Au3AsO6 (Cmmm); MS-B86bl; DOS within ~0.2 eV of E_F: 0.442 states/eV per atom
InGaAl2N3P (Ima2); PET-OMat-S (machine-learned potential); energy relative to the Cm ordering: 11.81 meV atom⁻¹
C6H4BBrO2 (C2/c); r2SCAN+D3(BJ); calculated direct gap E_g,dir: 3.937 eV
Mg2HgZn2S5 (I-4m2); DFT-r2SCAN; hole eff. mass (directional harmonic avg.): 0.635 m_e
TaMo3Ru10Co2 (I4/mmm), at 2.5 gigapascals; DFT-PBEsol; V/N: 13.4 Å³/atom
LiN3 (R-3m), +2.25% shear strain between [0001] and [1-100]; HSEsol; calculated electronic band gap: 4.69 eV
Hf3CoNi2Si3 (P3m1); MACE-MPA-0 (machine-learned potential) (remark: without LO-TO splitting); ω_max(Γ): 313 cm-1
Cu2HgSnSe2S2 (Fmm2); DFT-r2SCAN; longest center-to-vertex distance in the Cu coordination polyhedron: 2.434 Å